Simulation summary

As1 S1 Zr1 (space group P4/nmm) by DFT-r2SCAN → energy of formation -1.29 eV/atom
Ca1 Cl6 Ra2 (space group Immm) by r2SCAN+rVV10 → volume 31.3 Å³/atom
Ir1 Pa1 Pt2 (space group P4/mmm) by DFT-r2SCAN → energy of formation -1.00 eV/atom
Ga1 Mg2 Sc1 Y2 (space group P4/mmm) by DFT-r2SCAN (remark: the magnetic order is undecided) → largest atomic moment 0.19 μB, magnetisation 0.00 T, size of the spin polarisation at Fermi level 0.0 %, lead of parallel spins over the best other order -1 meV per magnetic atom
Ba2 F3 Sb1 Te2 (space group P3m1) by r2SCAN+rVV10 → calculated least direct gap 1.59 eV
Ba1 Be2 N2 (space group I4/mcm) by r2SCAN, averaged at 300 K → mean hole mass 2.21 mₑ
LiCdInO3 (space group C2/c) by DFT-r2SCAN → net moment 0.00 μB/atom
As1 Be1 Li1 (space group P4/nmm) by DFT-r2SCAN → electronic permittivity 8.08, lowest optical vibration at Γ 123 cm⁻¹, highest vibration at Γ, with the longitudinal shift 571 cm⁻¹, polar coupling factor 1/ε∞ − 1/ε0 0.0576